DFT results

Compound	Symmetry	System	Theory	Remark	Result
(010)-oriented TiPtSi2 surface	Pmn21	11.3 Å film	DFT (PBE)	-	surface formation energy 1.49 J m-2
IrPtNi2Si4	Pm	silver-on-nickel substitution (AgNi) (site 2 of 2), 1 in 8	DFT (PBEsol)	-	electronic density of states near the Fermi level (within about 0.4 eV) 0.277 states/eV per atom
(110)-oriented ordered Mg0.5Zn0.5O surface	P4/mmm	8.5 Å film	DFT (LDA)	-	CBM depth below vacuum 3.58 eV
(11-20)-oriented trigonal LiNbO3 surface	-	7.8 Å film	DFT (PBE)	-	surface formation energy 1.01 J m-2
(100)-oriented tetragonal YC2 surface	I4/mmm	3.6 Å film	DFT (PBEsol)	doubtful	electronic density of states near the Fermi level (within about 0.2 eV) 0.325 states/eV per atom
ordered WS0.5Se1.5	P3m1	neutral selenium vacancy (VSe) (site 3 of 3), 24-atom cell	DFT (PBE)	-	theoretical widest band gap in the vicinity of the Fermi level 0.543 eV; theoretical energy gap between occupied and unoccupied states 0.543 eV
C15 CaIr2	Fd-3m	-	revTPSS	-	electronic density of states near the Fermi level (within about 0.4 eV) 0.847 states/eV per atom
Li3NbTe4	P-43m	-	PBE+D2	-	formation energy from the elements -0.68 eV atom⁻¹